{"compound": "Ge2AsP", "space_group": "Pnma", "method": "r2SCAN+D4", "volume [Å³ per atom]": 23.4}